Calculated properties

rhombohedral barium titanate, (0001)-plane biaxial strain: -1.2% | PET-OMat-S+D3(BJ) (machine-learned potential) | strain energy 3.720 meV atom⁻¹ | average in-plane stress (tensile positive) -3.909 GPa